With PBEsol on r2SCAN+rVV10 geometries, we obtain for a vacuum-separated HfO2 (-101) slab containing 8 cation layers and constructed from the monoclinic structure (space group P21/c) (double-sided HF adsorption, 3 per side per 35 Å² cell) (remark: not checked against measurements) a surface formation energy (mean of both faces, relative to the crystal and free HF at 0 K) of -0.97 J/m^2, a ΔE vs. bulk m-phase (P21/c) and free HF at 0 K of -263.5 meV per cation and an integral adsorption energy per HF, starting from the uncovered film (negative for exothermic uptake) of -1.782 eV.